Computed values

NbW (space group Cmme), (010) surface, 4.6 Å film by GGA-PBE -> calculated Eg 0.00 eV
titanium orthosilicate(0 1 0) surface (space group No. 65), 9.5 Å thick film by GGA-PBE -> calculated Eg 0.61 eV
InBNP(112̄0) surface (space group No. 156), 10.1 Å thick film by GGA-PBE -> calculated Eg 0.31 eV
CsCl-type LaHg (space group No. 221) by r²SCAN -> calculated Eg 0.00 eV
InAl₂P₂As(112̄0) surface (space group No. 156), 8.0 Å thick film by HSE06@PBE -> calculated Eg 1.97 eV
SnGeSb₂(1 1 0) surface (space group No. 122), 8.6 Å thick film by GGA-PBEsol -> calculated Eg 0.00 eV
Li2MgAg4Zn (space group R-3m) by GGA-PBE -> calculated Eg 0.00 eV
Na2CdSnTe4 (space group I-42m), (100) surface, 4.1 Å film by HSE06@PBE -> calculated Eg 2.06 eV